Computed values

short-circuited RhAl(001)/Al0.67Sc0.33N(0001)/RhAl(001) capacitor with a wurtzite film and Al-terminated electrodes, 8 cation planes thick, ordered alloy with zigzag chains of the rarer cation, CsCl-type RhAl strained to fit the film, abrupt single-domain model
functional: r2SCAN+rVV10
remark: not checked against measurements
mean bulk cation–anion polar displacement along the out-of-plane direction: 0.50 angstrom

bare, unpassivated (001) surface of the monoclinic polymorph of HfO2, surface Hf atom (bonded to 6 O, and to Cl of the adsorbate; 1.1 Å below the adsorbate-free surface's top heavy atom) beside reacted TiCl4 (split into Cl3Ti (on Hf and O) and Cl (on Hf)), coverage 0.95 per nm²
functional: PBEsol ΔSCF on r2SCAN+rVV10 geometries
remark: its lab check passed, but had no case like this; the surface is metastable, as it has a lower form; other products may be lower; less sure for a transition metal in a compound
ΔBE(Hf 4f7/2) vs. the substrate peak: -0.13 eV

gas-phase negative ion formation via e⁻ + GeCl3 → GeCl2⁻ + Cl
functional: ωB97M-V//ωB97X-D3(BJ)
remark: not checked against measurements
thermochemical reaction threshold ΔE(0 K): 0.47 eV

underdense amorphous InGaZnO4 of density 5.24 g/cm³, In atom (neighbours O at 2.07, 2.09, 2.13, 2.13 and 2.21 Å; nearest metal Ga at 3.03 Å; 2.12 Å from the defect) at an O vacancy (charge +1; the missing O was bonded to 2 In and 2 Zn; nearest metals In at 1.8 Å, In at 2.1 Å, Zn at 2.2 Å, Zn at 2.3 Å and Ga at 3.4 Å)
functional: DFT (r2SCAN)
remark: a learned potential made the glass; this form is never the stable one in HSE06
atomic s spin population ρ_s in the PAW sphere: 0.006 electrons
p-orbital spin population in the atom's PAW sphere: 0.014 electrons
d-orbital spin population in the atom's PAW sphere: 0.013 electrons

SiMe3(NHSiMe3) adsorbed on hydroxylated monoclinic ZrO2(-111), with 4.5 bridging OH per nm², coverage 0.75 per nm², intact
functional: r2SCAN+rVV10
remark: a bond of the surface opens
shortest bond length between an N atom of the adsorbate and an Zr atom of the surface: 2.55 angstrom
smallest H-acceptor separation among adsorbate-donated N-H···O hydrogen bonds: 1.91 angstrom
largest change in silicon-nitrogen bond length on adsorption: 0.069 angstrom
largest change in nitrogen-hydrogen bond length on adsorption: 0.031 angstrom
largest change in silicon-carbon bond length on adsorption: 0.011 angstrom

Ru(0001)-(2×2) with 0.25 ML of O in hcp sites, N atom (bonded to 2 C) of intact adsorbed 1,2,4-triazole, coverage 0.99 per nm²
functional: r2SCAN ΔSCF on r2SCAN+rVV10 geometries
remark: not checked against measurements
core-level N 1s binding-energy shift (relative to N bonded to 2 C in gaseous triazole, after adding the adsorbate-free surface's work function): -0.97 eV
initial-state part of the N 1s shift (relative to N bonded to 2 C in gaseous triazole, after adding the adsorbate-free surface's work function): 1.16 eV
final-state (screening) part of the N 1s shift (relative to N bonded to 2 C in gaseous triazole, after adding the adsorbate-free surface's work function): -2.13 eV

initially bare Al(100), after adsorbing 18.9 O per nm², reaction O(g) → O(surface), 1.27 nm² cell
functional: rev-vdW-DF2//r2SCAN+rVV10
remark: r2SCAN+rVV10 missed its lab check; a rebuilt layer, which a real surface needn't reach
integral reaction energy at this coverage, averaged from zero coverage: -8.05 eV

cluster of 2 Ir atoms on bare CoSi2(111) ending in Si-Co-Si, lowest form found, including any reaction with the surface
functional: RPBE
remark: the same calculation in r2SCAN+rVV10 missed its lab check; it reacts with the surface, and a lower structure may well be missing
energy released per atom when isolated adatoms aggregate into the cluster (positive if exothermic): -0.65 eV
formation energy per atom relative to the bulk metal: 0.24 eV
average binding energy per atom of the supported cluster, free-atom reference (positive = bound): 6.29 eV

4H-silicon carbide, hydrogen-oxygen pair (H_i–O_i), in its lowest form at each charge
functional: hybrid DFT (HSE06)
remark: not checked against measurements
lowest principal value of the elastic dipole tensor for q = -1, E_F = E_VBM (positive = expansive): 9.4 eV
elastic dipole P_mid (intermediate eigenvalue, positive for outward expansion of the crystal), charge -1, E_F = VBM: 13.2 eV
elastic dipole tensor, max. principal value (q = -1, E_F at VBM, > 0 for expansion): 31.9 eV

low quartz (silica), zirconium-for-silicon substitution, charge -1, spin 1/2, about C2 symmetry, nucleus: O with 2 Si at 1.61 to 1.63 Å, 3.42 Å from the atom with the most spin, mean of 2 alike
functional: PBEsol on HSE06 geometries
remark: a lower, rearranged state exists
¹⁷O isotropic hyperfine coupling constant: -11.8 MHz
A_dip(¹⁷O) (A∥ = A_iso + 2A_dip): -0.41 MHz
quadrupolar coupling constant χ of oxygen-17: -5.04 MHz
site spin magnetisation (Voronoi-cell integration): 0.009 electrons

atomic S adsorbed on TiN(111), with a full layer of NH in the places of the next N, coverage 1.08 per nm²
functional: r2SCAN+rVV10
remark: an idealized termination; a bond of the surface opens
net Bader charge of the adsorbate: -0.97 e
adsorption-induced work function change: 2.00 eV
absolute net spin population of the adsorbate from Hirshfeld analysis: 0.00 Bohr magnetons

P21/c monoclinic phase of Hf0.5Zr0.5O2 with Ti dopants occupying 12.5% of cation sites, clamped to the polar phase's (001) plane at +2% biaxial strain, in its own lowest orientation, one quasi-random Hf14Zr14Ti4O64 cell
functional: DFT (PBEsol)
remark: not checked against measurements
minimum pseudocubic lattice parameter: 5.091 angstrom
intermediate pseudocubic lattice constant: 5.092 angstrom
long-axis lattice parameter of the pseudocubic cell: 5.330 angstrom

NH2* → NH* + H* on Al/Rh-terminated RhAl(110)
functional: harmonic transition-state theory on rev-vdW-DF2
remark: this method missed its lab check on barriers
log10 of the rate constant of the forward reaction in s⁻¹ at 200 °C: 4.9
log10 of the rate constant of the forward reaction in s⁻¹ at 300 °C: 6.4
log10 of the rate constant of the forward reaction in s⁻¹ at 400 °C: 7.4
common logarithm of the rate constant of the back reaction in s⁻¹ per site, at 300 °C and unit coverages: 2.8

a C dangling bond (backed by three Si) near the interface of SiO2 on the polar faces of 4H-SiC, 0.9 Å into the 4H-SiC from interface 2, the C face, (000-1), of 4H-SiC against SiO2
functional: hybrid DFT (HSE06)
remark: one site in one model; this method missed its lab check
C-13 A_iso for the atom with the most unpaired spin in the 0 charge state: 103.5 MHz

gas-phase reaction AlMe2(StBu) → AlMe2(SH) + Me2C=CH2
functional: ωB97M(2)//PBE0-D3(BJ)
remark: not checked against measurements
reaction enthalpy ΔH_r at T = 298 K: 66.4 kJ/mol

the aqueous equilibrium [NbOF(OH)2(H2O)2] + HF ⇌ [NbOF2(OH)(H2O)2] + H2O
functional: ωB97M-V/SMD//B3LYP-D4 with no outer waters
remark: not checked against measurements, and ωB97M-V/SMD's mean absolute error on binding constants is 8.1 log units
log K at 25 °C: 8.2
standard reaction Gibbs energy at 25 °C: -46.6 kJ/mol